the aqueous cleavage of the Si-C bond of Si(OH)2F-CH3 (a cluster model of a low-k organosilicate) by HF2⁻, 3 further explicit waters, etchant at 1 mol/L, an alternative to the lowest path found, associative path by ωB97M-V/SMD//B3LYP-D4 (remark: this method missed its lab check) => effective activation Gibbs energy at 25 °C (maximum rise above the lowest preceding minimum, reactants included) 143.0 kJ/mol
aqueous cleavage of the B-O bond of B(OH)2-OSi(OH)3 (a cluster model of borosilicate glass) by HF with HCl, 3 further explicit waters, etchant at 1 mol/L, its parts already together, associative path by ωB97M-V/SMD//B3LYP-D4 (remark: this method missed its lab check) => effective activation Gibbs energy at 25 °C (maximum rise above the lowest preceding minimum, reactants included) 35.6 kJ/mol, log₁₀(k_TST/s⁻¹) per bond (25 °C, [preassociated etchant] = 1 M) 6.6
oxidation by aqueous H2O2 of the Si-Si bond at a (100)-like Si(OH)2-Si edge site of the H-terminated Si10 cage model of silicon, 3 further explicit waters, etchant at 1 mol/L, multistep oxidation by ωB97M-V/SMD//B3LYP-D4 (remark: this method missed its lab check) => effective activation Gibbs energy at 25 °C (maximum rise above the lowest preceding minimum, reactants included) 82.2 kJ/mol, base-10 logarithm of the per-bond Eyring rate in s⁻¹ at 25 °C and an etchant concentration of 1 mol L⁻¹ -1.6, base-10 logarithm of the second-order rate constant per bond in L/(mol·s) from the Eyring equation at 25 °C and infinite dilution -1.6
aqueous reaction of H3PO4 with B(OH)F-OSi(OH)3 (a model cluster for borosilicate glass) that breaks the B–O bond, 3 further explicit waters, etchant at 1 mol/L, associative path by ωB97M-V/SMD//B3LYP-D4 (remark: this method missed its lab check) => effective activation Gibbs energy at 25 °C (maximum rise above the lowest preceding minimum, reactants included) 46.8 kJ/mol, base-10 logarithm of the per-bond Eyring rate in s⁻¹ at 25 °C and an etchant concentration of 1 mol L⁻¹ 4.6, base-10 logarithm of the second-order rate constant per bond in L/(mol·s) from the Eyring equation at 25 °C and infinite dilution 5.4
reaction of H2O2 with Si(OSiH3)2(OH)–OSiH3 (model compound for SiO2) in water that cleaves the Si–O linkage but not the reagent's O–O bond, 3 further explicit waters, etchant at 1 mol/L, an alternative to the lowest path found, associative path by ωB97M-V/C-PCM//B3LYP-D4 (remark: this method missed its lab check) => effective activation Gibbs energy at 25 °C (maximum rise above the lowest preceding minimum, reactants included) 89.3 kJ/mol
the aqueous cleavage of the Si-O bond of SiF3-OSi(OH)3 (a cluster model of SiO2) by HF with H3PO4, 3 further explicit waters, etchant at 1 mol/L, its parts already together, associative path by ωB97M-V/C-PCM//B3LYP-D4 (remark: this method missed its lab check) => effective activation Gibbs energy at 25 °C (maximum rise above the lowest preceding minimum, reactants included) 49.7 kJ/mol, log₁₀(k_TST/s⁻¹) per bond (25 °C, [preassociated etchant] = 1 M) 4.1
aqueous cleavage of the Si-O bond of SiF3-OSO2OH (a cluster model of SiO2 in sulfuric acid) by HF with H3O⁺, 3 further explicit waters, etchant at 1 mol/L, its parts already together, associative path by ωB97M-V/SMD//B3LYP-D4 (remark: this method missed its lab check) => effective activation Gibbs energy at 25 °C (maximum rise above the lowest preceding minimum, reactants included) 16.4 kJ/mol, log₁₀(k_TST/s⁻¹) per bond (25 °C, [preassociated etchant] = 1 M) 9.9
splitting of the SiHF-Si bond by HF at a (100)-type edge atom of a water-solvated ten-atom silicon cage with dangling bonds saturated by hydrogen, 3 further explicit waters, etchant at 1 mol/L, associative path by LC-ωPBE-D3(BJ)/SMD//B3LYP-D4 (remark: this method missed its lab check; B3LYP-D4 and ωB97M-V disagree, so the saddle may be misplaced) => effective activation Gibbs energy at 25 °C (maximum rise above the lowest preceding minimum, reactants included) 87.0 kJ/mol, base-10 logarithm of the per-bond Eyring rate in s⁻¹ at 25 °C and an etchant concentration of 1 mol L⁻¹ -2.5
aqueous cleavage of the Si-O bond of Si(OSi(OH)3)2F-OSi(OH)3 (a cluster model of SiO2) by H3PO4, 3 further explicit waters, etchant at 1 mol/L, associative path by r2SCAN-D4/SMD//B3LYP-D4 (remark: this method missed its lab check) => effective activation Gibbs energy at 25 °C (maximum rise above the lowest preceding minimum, reactants included) 70.1 kJ/mol, base-10 logarithm of the per-bond Eyring rate in s⁻¹ at 25 °C and an etchant concentration of 1 mol L⁻¹ 0.5
H3PO4 attack on a SiF3-OSi(OH)3 cluster representing SiO2 with Si–O bond rupture in aqueous medium, 3 further explicit waters, etchant at 1 mol/L, an alternative to the lowest path found, associative path by r2SCAN-D4/SMD//B3LYP-D4 (remark: this method missed its lab check) => effective activation Gibbs energy at 25 °C (maximum rise above the lowest preceding minimum, reactants included) 52.8 kJ/mol
Si–C bond cleavage in the low-k organosilicate cluster model SiF3–CH3 by OH⁻ with N(CH3)4⁺ in aqueous solution, 3 further explicit waters, etchant at 1 mol/L, its parts already together, associative path by LC-ωPBE-D3(BJ)/SMD//B3LYP-D4 (remark: this method missed its lab check) => effective activation Gibbs energy at 25 °C (maximum rise above the lowest preceding minimum, reactants included) 146.5 kJ/mol, log₁₀(k_TST/s⁻¹) per bond (25 °C, [preassociated etchant] = 1 M) -12.9
the aqueous cleavage of the Si-O bond of Si(CH3)3-OSiH3 (a cluster model of a low-k organosilicate) by two HF, 3 further explicit waters, etchant at 1 mol/L, its parts already together, direct path with no adduct by ωB97M-V/C-PCM//B3LYP-D4 (remark: this method missed its lab check) => effective activation Gibbs energy at 25 °C (maximum rise above the lowest preceding minimum, reactants included) 100.8 kJ/mol, log₁₀(k_TST/s⁻¹) per bond (25 °C, [preassociated etchant] = 1 M) -4.9
Si–Si bond cleavage in the silicon cluster model Si(SiH3)F2-SiH3 by HF2⁻ in the presence of NH4⁺ in aqueous solution, 3 further explicit waters, etchant at 1 mol/L, its parts already together, associative path by r2SCAN-D4/SMD//B3LYP-D4 (remark: this method missed its lab check; rough, as its top isn't a saddle; B3LYP-D4 and ωB97M-V disagree, so the saddle may be misplaced) => effective activation Gibbs energy at 25 °C (maximum rise above the lowest preceding minimum, reactants included) 65.1 kJ/mol, log₁₀(k_TST/s⁻¹) per bond (25 °C, [preassociated etchant] = 1 M) 1.4
HF-mediated B–F bond scission of [B(OH)F2-F]⁻ by water in aqueous medium, 3 further explicit waters, etchant at 1 mol/L, an alternative to the lowest path found, direct path with no adduct by ωB97M-V/C-PCM//B3LYP-D4 (remark: this method missed its lab check) => effective activation Gibbs energy at 25 °C (maximum rise above the lowest preceding minimum, reactants included) 93.8 kJ/mol
hydrolysis of Si(OH)2F–OSi(OH)3 (a cluster mimicking SiO2) at the Si–O bond promoted by HF(aq), 3 further explicit waters, etchant at 1 mol/L, associative path by r2SCAN-D4/SMD//B3LYP-D4 (remark: this method missed its lab check) => effective activation Gibbs energy at 25 °C (maximum rise above the lowest preceding minimum, reactants included) 65.9 kJ/mol, base-10 logarithm of the per-bond Eyring rate in s⁻¹ at 25 °C and an etchant concentration of 1 mol L⁻¹ 1.2
aqueous-phase Si-Si bond-breaking reaction of HF2⁻ with Si(OSiH3)(SiH3)2-SiH3 (a model compound for silicon underneath its native oxide layer), 3 further explicit waters, etchant at 1 mol/L, an alternative to the lowest path found, direct path with no adduct by ωB97M-V/C-PCM//B3LYP-D4 (remark: this method missed its lab check) => effective activation Gibbs energy at 25 °C (maximum rise above the lowest preceding minimum, reactants included) 106.7 kJ/mol
the aqueous cleavage of the Ge-O bond of GeF3-OGe(OH)3 (a cluster model of GeO2) by F⁻, 3 further explicit waters, etchant at 1 mol/L, an alternative to the lowest path found, associative path by LC-ωPBE-D3(BJ)/SMD//B3LYP-D4 (remark: this method missed its lab check; rough, as a constrained structure stands in for a saddle) => effective activation Gibbs energy at 25 °C (maximum rise above the lowest preceding minimum, reactants included) 36.5 kJ/mol
Ge–O scission in GeH3-OH by HCl(aq), 3 further explicit waters, etchant at 1 mol/L, its parts already together, an alternative to the lowest path found, direct path with no adduct by PBE0-D3(BJ)/SMD//B3LYP-D4 (remark: this method missed its lab check) => effective activation Gibbs energy at 25 °C (maximum rise above the lowest preceding minimum, reactants included) 40.4 kJ/mol
the aqueous cleavage of the Si-O bond of Si((CH2)3NH2)(OH)2-OSiH3 (a cluster model of a low-k film or a silane's monolayer) by HF, 3 further explicit waters, etchant at 1 mol/L, associative path by ωB97M-V/C-PCM//B3LYP-D4 (remark: this method missed its lab check) => effective activation Gibbs energy at 25 °C (maximum rise above the lowest preceding minimum, reactants included) 52.8 kJ/mol, base-10 logarithm of the per-bond Eyring rate in s⁻¹ at 25 °C and an etchant concentration of 1 mol L⁻¹ 3.5
Si-H bond cleavage in Si(OSiH3)(SiH3)2-H (cluster model of Si native oxide) by aqueous HF2⁻, 3 further explicit waters, etchant at 1 mol/L, associative path by PBE0-D3(BJ)/SMD//B3LYP-D4 (remark: this method missed its lab check; rough, as its top isn't a saddle) => effective activation Gibbs energy at 25 °C (maximum rise above the lowest preceding minimum, reactants included) 88.3 kJ/mol, base-10 logarithm of the per-bond Eyring rate in s⁻¹ at 25 °C and an etchant concentration of 1 mol L⁻¹ -2.7
H2O2-induced oxidation in water of the Ge–Sn linkage in a GeH3–SnH3 cluster representing GeSn, 3 further explicit waters, etchant at 1 mol/L, one-step oxidation by LC-ωPBE-D3(BJ)/SMD//B3LYP-D4 (remark: this method missed its lab check) => effective activation Gibbs energy at 25 °C (maximum rise above the lowest preceding minimum, reactants included) 180.2 kJ/mol, base-10 logarithm of the per-bond Eyring rate in s⁻¹ at 25 °C and an etchant concentration of 1 mol L⁻¹ -18.8
aqueous cleavage of the Si-H bond of Si(SiH3)(PH2)(OH)-H (a cluster model of silicon with phosphorus) by F⁻, 3 further explicit waters, etchant at 1 mol/L, associative path by LC-ωPBE-D3(BJ)/SMD//B3LYP-D4 (remark: this method missed its lab check; rough, as its top isn't a saddle) => effective activation Gibbs energy at 25 °C (maximum rise above the lowest preceding minimum, reactants included) 95.8 kJ/mol, base-10 logarithm of the per-bond Eyring rate in s⁻¹ at 25 °C and an etchant concentration of 1 mol L⁻¹ -4.0
the aqueous cleavage of the Si-O bond of Si(CH3)(OH)2-OSi(OH)3 (a cluster model of a low-k organosilicate) by H3PO4, 3 further explicit waters, etchant at 1 mol/L, an alternative to the lowest path found, direct path with no adduct by LC-ωPBE-D3(BJ)/SMD//B3LYP-D4 (remark: this method missed its lab check) => effective activation Gibbs energy at 25 °C (maximum rise above the lowest preceding minimum, reactants included) 86.0 kJ/mol
the aqueous cleavage of the Si-O bond of Si(CH3)(OH)2-OSiH3 (a cluster model of a low-k organosilicate) by HCl, 3 further explicit waters, etchant at 1 mol/L, its parts already together, an alternative to the lowest path found, direct path with no adduct by PBE0-D3(BJ)/SMD//B3LYP-D4 (remark: this method missed its lab check) => effective activation Gibbs energy at 25 °C (maximum rise above the lowest preceding minimum, reactants included) 92.7 kJ/mol